Simulation summary

Q: What does r2SCAN give for a hydrogen–zirconium defect pair (H$_{\mathrm{i}}$–Zr$_{\mathrm{Hf}}$) in m-HfO$_{2}$ (charge +1, atom: O with 1 H at 0.98 Å, 2 Hf at 2.18 to 2.19 Å and 1 Zr at 2.30 Å, 1.0 Å from the defect)?
A: The net Bader charge on O in the ground state is -1.34 e and the shift in the QTAIM atomic charge of O from its value in the defect-free crystal is -0.05 e.

Task: estimate the r2SCAN on r2SCAN+rVV10 geometries result for an O atom (in C4H8O; bonded to C, and to Si of the surface) of reacted butanal (inserted into a surface Si-O bond) on dehydrated amorphous SiO$_{2}$ with strained, exposed Si sites and 1.4 free OH/nm² (coverage 0.69 per nm²) (remark: one small patch, and a learned potential made the glass; the surface is metastable, as it has a lower form; other products may be lower).
Answer: O Bader charge (ground state) -1.40 e, q$_{Bader}$(O) with the core hole (hole charge included) -0.79 e and ΔN$_{Bader}$ of the adsorbate (core-hole state minus ground state, overestimates charge transfer) 0.25